| compound | symmetry | case | method | remark | result |
|---|---|---|---|---|---|
| WMoSiGe3 | Amm2 | - | revTPSS | - | calculated energy gap 0.0 eV |
| AlAgY | P31m, trigonal | point defect Mg_Ag (next to 6 Al and 3 Y), 1 out of 9 | PET-OMat-S (machine-learned potential) | - | energy of substitution 0.9 eV |
| ZrTi3Pd4In2Sb2 | C2 | - | hybrid DFT (HSE06) | - | direction-averaged hole mass mh (harmonic mean) 0.767 m₀ |
| Mo5Nb2Ta | I4/mmm, tetragonal | (1 0 0) face, d_slab = 11.2 Å | DFT (r2SCAN) | - | workfunction 4.5 eV |
| TaCrN | P31m | O substituting for N (site 2 of 2), 1 in 9 | DFT (r2SCAN) | - | energy of substitution -0.4 eV |
| VNb2HfO8 | Cmmm, orthorhombic | point defect P_O (next to 1 Hf and 2 Nb), 1 out of 16 | hybrid DFT (HSE06) | - | net magnetic moment of the simulation cell (spin only) 5 Bohr magnetons; maximum spin magnetic moment on a single atom 1.948 Bohr magnetons |
| Rb2N3I | P4/mbm, tetragonal | point defect Se_N (5-fold site), 1 out of 12 | AM05 | - | net magnetic moment of the simulation cell (spin only) 1 Bohr magnetons; maximum spin magnetic moment on a single atom 0.280 Bohr magnetons |
| 211 MAX phase AlNb2C | - | point defect Au_Nb, 1 out of 16 | mBEEF | doubtful: it includes the strain energy of another functional's geometry | energy of substitution 2.8 eV |
| KPO2H2 | C2/c, monoclinic | neutral point defect Vac_H, 24-atom cell, chemical potentials of the pure elements | DFT (r2SCAN) | - | defect formation energy 1.4 eV |
| Ti6Ru5Ir | Immm | (001) surface, 12.9 Å film | MS-PBEl | - | workfunction 4.4 eV |
| Cd2P3I | C2/c, monoclinic | (0 1 0) face, d_slab = 4.6 Å | DFT (PBEsol) | - | surface energy per unit area 0.7 J/m2 |
| α-Sr2VO4 | I4/mmm | K substituting for Sr, 1 in 10 | DFT (r2SCAN) | - | unit-cell parameter a 3.816 Å; c-axis length 12.61 Å; doped-site bond distance d_avg, averaged over the 9 nearest neighbours 2.732 Å; relative change in volume per atom 0.369 % |